When the reaction CoCp(CO)2 → Co(C5H5)(CO)* + CO* (CoCp(CO)2 = dicarbonyl(cyclopentadienyl)cobalt) at a full inhibitor layer of butanethiol (bound by BuSH → C4H9S* + ½ H2; 5.7 per nm²), less one molecule per cell, on bare Ru(0001) surface (simulation cell cross-section 1.57 nm²) is calculated with r2SCAN+rVV10 (remark: the inhibitors move aside, over an unknown barrier), the TS bond length of the reacting Co–C pair is 2.45 angstrom, the TS bond length of the reacting Co–Ru pair is 2.53 angstrom and the TS bond length of the reacting C–Ru pair is 1.87 angstrom.